First-principles data

Formula	Symmetry	System	Functional	Surface energy per unit area [J/m^2]
tetragonal Mg<sub>5</sub>ZnGa<sub>2</sub>	I4/mcm, #140	(001) surface	r2SCAN	0.7
cubic NiPd<sub>3</sub>O<sub>8</sub>	P4<sub>3</sub>32, #212	(110) surface, spin-paired calculation	r2SCAN	1.9
rhombohedral GeSi	R-3m, #166	(02-21) surface	r2SCAN	1.4
triclinic CuNi<sub>3</sub>O<sub>7</sub>	P-1, #2	(-111) surface	r2SCAN	0.9